Calculations on Fe3Li3Se4 (Cm, No. 8) with PBEsol (remark: not the ground state) yield a mean distance between the Li site and its first-shell neighbors of 2.716 Å.

Calculations on In3Li5O4 (C2/m, No. 12) with PBE yield a mean distance between the Li site and its first-shell neighbors of 1.973 Å.